Within DFT (r2SCAN), the β-tin nitride (0001) surface in P63/m, hexagonal (film thickness 3.4 Å) is found to have a surface energy of 0.99 J/m2.
Within MACE-MPA-0 (machine-learned potential), the RuNiAl2 (110) surface in P4/mmm, tetragonal (film thickness 10.5 Å) is found to have a surface energy of 1.96 J/m2.
the LaPtIn (10-10) surface in P-62m, hexagonal (film thickness 13.4 Å) was studied in r2SCAN+SOC (remark: doubtful: it includes the strain energy of another functional's geometry), where its surface energy equals 1.18 J/m2.
HfZrCl8 in P2 was studied in HSEsol, where its calculated band gap equals 4.87 eV.
A neutral Si vacancy defect (Vac_Si) in Pd6GeSi2 in P31m, trigonal (supercell of 27 atoms) was studied in LAK, where its density of states within about 0.4 eV of the Fermi level equals 0.319 states/eV per atom.
Within DFT-PBE, the (10-10) face of ZrN (zirconium nitride) in P63/mmc, hexagonal (film thickness 8.3 Å) is found to have a density of states within about 0.2 eV of the Fermi level of 0.388 states/eV per atom.
Within hybrid DFT (HSE06), the Ba2Te3 (110) surface in I41md, tetragonal (film thickness 9.4 Å) is found to have a calculated band gap of 1.59 eV.
A Ga substitutional on Sn (Ga_Sn) (next to 6 S) in Sn2S3Se in P3m1, trigonal (biaxial ε∥ = +1% on (0001), doping level 1/8) was studied in SevenNet-0+D3(BJ) (machine-learned potential), where its substitution energy equals 0.28 eV.
Within DFT-PBE, the (001) face of ScGe (scandium monogermanide) in Cmcm, orthorhombic (film thickness 9.3 Å) is found to have a work function of 3.74 eV.
A neutral Se-on-Te antisite in Zn4TeSe3 in P-43m (32-atom cell) was studied in DFT (r2SCAN), where its calculated widest gap near the Fermi level equals 1.610 eV and its calculated gap between filled and empty levels equals 1.610 eV.
Within DFT-PBEsol, Tl3AsSe2S in Cm, monoclinic is found to have an energy of formation of -0.27 eV/atom.
Within DFT-PBE, Nb substituting for Ta in TiTaSi4 in F222 (16.7% Nb) is found to have a lattice constant a of 4.822 Å, a lattice constant b of 8.333 Å, a lattice constant c of 8.617 Å, a mean distance from the doped site to its 10 nearest neighbours of 2.704 Å and a change in volume per atom of 0.056 %.
Within DFT-PBEsol, a neutral O vacancy defect (Vac_O) (site 5 of 5) in In2GeSiO7 in Cm, monoclinic (33 atoms per supercell, pure elements as reference) is found to have a defect formation energy of 5.24 eV.
Within HSE06@PBE, neutral In on the Ga site (In_Ga) in In2GaAlN4 in Pm, monoclinic (supercell of 32 atoms) is found to have a calculated widest gap near the Fermi level of 1.946 eV and a calculated gap between filled and empty levels of 1.946 eV.
Within DFT-PBE, neutral Sn on the Si site (Sn_Si) in SnSiO4 in Cmmm, orthorhombic (+1.5% biaxial strain in the (010) plane ({110} in the parent tetragonal cell), 24-atom supercell) is found to have a calculated widest gap near the Fermi level of 1.982 eV and a calculated gap between filled and empty levels of 1.982 eV.
A 2D sheet of Bi3SbAs2Se3Te6 was studied in DFT (r2SCAN), where its energy of formation equals -0.14 eV/atom.